Computed values

| Formula | Space group | System | Method | Remark | Result |
|---|---|---|---|---|---|
| ferroelectric LiTaO3 | - | phosphorus atom occupying an oxygen lattice site | DD-RSH-CAM | this method missed its lab check | ε(5+/3+) − Ev 3.93 eV; Ec − ε(5+/3+) 2.61 eV |
| amorphous 10:1:1 indium-gallium-zinc oxide | - | O atom (bonded to 3 In and 1 Zn at 2.03 to 2.37 Å), non-defective cell, melt-quench realization 5 | HSE06 on r2SCAN geometries | such values missed their lab check; a learned potential made the glass | oxygen-17 quadrupolar coupling C_Q 2.55 MHz |
| amorphous In-Ga oxide (In:Ga = 2:1) | - | O atom (bonded to 2 In and 2 Ga; 2.51 Å from the defect) at an O vacancy holding two H (charge 0; as two H on metals; the missing O was bonded to 1 In and 2 Ga; nearest metals Ga at 1.9 Å, Ga at 2.0 Å, In at 2.5 Å, In at 3.1 Å and In at 3.3 Å) | LAK on r2SCAN geometries | such values missed their lab check; a learned potential made the glass | oxygen-17 quadrupolar coupling C_Q -2.25 MHz |
| thermal ALD of NiSi2 on Si-terminated NiSi2(111) from Ni(EtCp)2, then SiHCl3, then H2 | - | doses: 10 Pa for 2 s then 100 Pa for 10 s then 100 Pa for 10 s, with 5 s purges | a mean-field microkinetic model on optB88-vdW//rev-vdW-DF2 (worse than guessing on published processes) | this model missed its lab check; growth from the precursor alone may be false; the model has no sink for the precursor's carbon, so any that stays limits growth; saturation is unsure, as dense layers rebuild the surface; no growth of NiSi2; that may be false, as this functional puts deposition too far uphill; deposition starts late, within 200 more cycles | net GPC (Ni, 100 °C) 0.00 atoms/nm²; net GPC (Si, 100 °C) 0.00 atoms/nm² |
| wurtzite GaN | P63mc | Li on Ga's site next to interstitial H, in its lowest form at each charge | HSEsol | not checked against measurements | relaxation volume ΔV_rel of the -1 charge state, Fermi energy at the valence band edge 3.6 Å^3; trace of the relaxation volume tensor for q = -1, EF at the CBM -2.3 Å^3; change in formation energy per unit tensile biaxial strain in the (001) plane for charge state -1 with the Fermi level at the valence band maximum -39 meV/%; first derivative of the defect formation energy with respect to tensile strain, [100] uniaxial stress, q = -1, Fermi level pinned at the top of the valence band -13 meV/% |
| Ge(100)-(2×1) with one OH and one H coadsorbed on each dimer in a non-alternating arrangement along the row | - | C atom (in C5H2F6O2; bonded to 3 F and C; one of 2 alike) of reacted hexafluoroacetylacetone (enol) (turned into C5H3F6O3 (with OH from the slab, on Ge)), adsorbate coverage of 0.78 per nm² | PBEsol ΔSCF on r2SCAN+rVV10 geometries | not checked against measurements; other products may be lower | core-level shift of C 1s with respect to the C bonded to 3 F and C in gaseous hexafluoroacetylacetone, averaged over 2 such atoms -2.23 eV |
| interstitial O in amorphous Ga-Zn oxide (Ga:Zn = 5:1) | - | at a site where it rests at charge 0 as a peroxide ion, with O bonded to Ga at 1.92 Å, Ga at 2.02 Å, and O bonded to Zn at 1.99 Å, Ga at 2.05 Å, Fermi level at the conduction band minimum, against ½O2 | HSE | a learned potential made the glass; not checked against measurements, and a related check on crystals missed; a single hole may be bound too weakly; one site in one model | ΔEf (charge -1) -0.24 eV |
| a free-standing (001) film of 6 cation layers cut from monoclinic (P21/c) Hf0.5Zr0.5O2 | - | Hf and Zr in alternate planes, 2×1 cell, bare, doped with 2 Nd for Hf and 1 O vacancy per 53 Å² cell, dopants in the outermost cation layer at the face with the lower vacuum level before doping | r2SCAN+rVV10 | this method missed its lab check; includes a lasting rearrangement of the host | dopant segregation energy referenced to the mid-film site, negative when segregation is favored -0.951 eV per Nd |
| a free-standing (001) film of 6 cation layers cut from monoclinic (P21/c) Hf0.5Zr0.5O2 | - | Hf and Zr in alternate planes, 2×1 cell, bare, doped with 2 Lu for Hf and 1 O vacancy per 53 Å² cell, dopants in the middle layers | r2SCAN+rVV10 | not checked against measurements | Lu substitution energy, bixbyite-structure Lu2O3 consumed and monoclinic HfO2 produced 0.542 eV per Lu |
| reaction Pt(CH3)2(CO)2* → Pt(CH3)(CO)2* + CH3* on Si-terminated PtSi(011) (axes b < a < c) precovered with 3.8 CH3 per nm² | - | cell cross-section 1.58 nm^2 | rev-vdW-DF2 | - | transition-state Pt–C bond length for the bond being broken 2.32 Å; absolute value of the transition-state imaginary frequency, frozen slab 130 cm^-1; net adsorbate charge at the transition state from Bader analysis -1.12 e; zero-point vibrational energy correction to the forward reaction barrier -0.02 eV |
| transfer of one Cl atom from adsorbed cyclo[CH(SiCl3)CHCHCHCH] to the surface, giving cyclo[CH(SiCl2)CHCHCHCH]*, on the silicon-terminated (110) facet of Mo5Si3 | - | - | r2SCAN+rVV10//rev-vdW-DF2 | not checked against measurements | reaction energy at infinite separation of the adsorbed species -1.20 eV |
| LaLuO3 perovskite | - | single-domain (110) film, -2% biaxial epitaxial strain, Pnma, apc ≤ bpc, at 0 K and constant strain | r2SCAN+rVV10 with PBEsol's Born charges and ε∞ | not checked against measurements | min. principal dielectric constant (static) 25.3; second-largest principal static dielectric constant 27.8; static dielectric constant κ along the highest-permittivity principal axis 28.2 |
| amorphous 2:1:2 indium-gallium-zinc oxide | - | O atom (bonded to 1 In, 1 Ga and 2 Zn; 3.11 Å from the defect) at an O vacancy (charge +2; the missing O was bonded to 2 In and 1 Ga; nearest metals Ga at 2.0 Å, In at 2.2 Å, In at 2.5 Å, Ga at 3.3 Å and Zn at 3.6 Å) | r²SCAN | not checked against measurements; a learned potential made the glass; includes a lasting rearrangement of the glass; without the cell's charged background, about 0.2 eV higher per unit of positive charge; with the core hole its sign may differ | initial-state O 1s binding energy relative to the average for oxygen in the defect-free film 0.00 eV; initial-state ΔBE(O 1s) vs. the same atom without the defect 0.03 eV |
| ordered Hf0.5Zr0.5O2 | P2_1 | rhenium atom occupying a zirconium lattice site, ordered alloy, elemental reference states for all atomic chemical potentials | rev-vdW-DF2 with HSE06 band edges | not checked against measurements | energy of defect formation with the Fermi level at the gap centre 7.45 eV; defect charge state q (EF at midgap) 1 e |
| BP (F-43m) with C on 1.56% of the B sites (6.7×10²⁰ cm⁻³) | - | periodic array of neutral dopants, at the undoped r2SCAN lattice, no spin-orbit coupling | r²SCAN | the same calculation in HSE06 missed its lab check | computed Δ(EC − EV) of the pristine host with the same density n of jellium-compensated electrons -0.005 eV; electron optical effective mass (undoped host, same electron concentration, jellium background) 0.376 m0; unscreened plasma energy ħω_p of the undoped host at the same electron density in jellium 1.57 eV |
| S/NiAl(110) (single adatom, bare surface) | - | - | RPBE | not checked against measurements | E_ads (vs. isolated atom, negative = bound) -4.342 eV |
| clean Rh(111) | - | Si atom (bonded to 3 Rh of the surface) of intact adsorbed SiH2, adsorbate coverage of 1.01 per nm² | RPBE ΔSCF on r2SCAN+rVV10 geometries | its lab check passed, but had no case like this; partly dissociated, with a bond stretched by over 18%; at best metastable, as a reacted form is lower | Si 2p3/2 core-level binding energy (CLBE, Fermi-level reference, aligned to one measured peak) 99.08 eV |
| the gas-phase reaction MoH2Cp2 + Si(NH2)(OSiH3)3 → MoH2(NH2)Cp + Si(OSiH3)3(cyclo[CHCHCHCHCH]) | - | second reactant: a molecular model of an amino group on oxide; surface modeled: silicon oxynitride | PBE0-D3(BJ)//ωB97X-D3(BJ) | not checked against measurements; the saddle lies below the separated products; another of the model's groups binds in the highest saddle, which may lie too low; part of the path wasn't followed, so the barrier may be higher | singlet TS enthalpy at 298 K with respect to the isolated reactants 219.9 kJ/mol |
| m-HfO2 | - | oxygen divacancy (Vac_O–Vac_O), 3-fold Hf-coordinated O site (mean distance 2.08 Å) and 3-fold Hf-coordinated O site (mean distance 2.08 Å), total magnetic moment 1 μB for q = +3 and 0 μB for q = +2 | DD-r2SCAN | the pair isn't bound at some charges; such values missed their lab check | vertical emission energy for radiative electron capture at charge state +3 1.76 eV; vertical photoionization energy for electron emission from charge state +2 3.76 eV |
| I-substituted 2H-MoSe2 (P63/mmc, 1% of Se replaced, N_I = 3.2×10²⁰ cm⁻³) | - | bulk layered material, ordered neutral dopants, lattice constants fixed at pristine r2SCAN+rVV10 values, SOC neglected | LAK on r2SCAN+rVV10 geometries | not checked against measurements; its carriers are neither clearly free nor bound | energy shift of the top of the valence band on doping, with the cores of the host atoms lined up -0.012 eV; spectral weight retained by the valence band edge 99 %; atom-projected weight of I at the valence band edge EV 0.1 %; energy of the minority-spin valence band edge relative to the majority-spin edge 0.015 eV |
| Si2H6* → 2 SiH3* step on the Si-terminated Mo3Si(110) surface at a precoverage of 3.7 N(CH3)2 per nm² | - | cell cross-section 1.35 nm^2 | RPBE//rev-vdW-DF2 | the layer rearranges into a higher form than its reference, and a lower one may exist; the search may have missed a lower arrangement of the layer; the top lies below the separated reactants or products | activation barrier for the back reaction starting from separately adsorbed products -0.38 eV; apparent activation barrier, referenced to the gas-phase reactant -0.05 eV |
| amorphous SiO_x (x = 1.75) in a supercell of composition Si40O70 | - | reaction Si-Si + H2 → Si-H + H-Si of one molecule with one Si-Si bond, at one 2.33 Å bond picked for a low transition state and as typical, with the attacked Si bonded to 3 O and 1 Si, and the leaving Si to 2 O and 2 Si at angles of 103°, 113° and 114° to the bond, with the molecule beside it, before it reacts | r2SCAN+rVV10 | the glass is a bond-switching model | Bader charge on the attacked Si atom 2.31 e; Bader charge of the leaving silicon 1.90 e; Bader charge of the molecule's attacking hydrogen 0.00 e; transferred-H Bader charge 0.00 e |
| monoclinic P21/c ZrO2 co-doped with Ca (3.12%) and W (3.12%) on the cation sublattice | - | unstressed, disorder represented by a single Zr30CaWO64 quasirandom cell | GGA-PBEsol | not checked against measurements | energy difference from the polar Pca2_1 phase, E − E(Pca2_1) -47.4 meV per formula unit |
| Al(CH3)2Cl adsorbed at 6.6 I nm⁻² precoverage on the Al-terminated γ-TiAl(110) surface | - | cell cross-section 1.37 nm^2 | RPBE//rev-vdW-DF2 | the same calculation in rev-vdW-DF2 missed its lab check on clean surfaces; the surface itself rearranges; the layer rearranges into a higher form than its reference, and a lower one may exist; an adsorbed state may be short-lived; may include a further rebuilding of the surface; it binds differently on the clean surface | adsorption energy relative to that on the clean surface (positive = destabilized) 0.67 eV |